Calculated properties

1. La12H(NH)(NH2)3As10(001) slab (space group P1, No. 1): r2SCAN+D4 γ_surf 0.20 J m⁻²
2. In3Te4Se (space group R-3m, No. 166): r2SCAN+rVV10 bulk modulus B0 39 GPa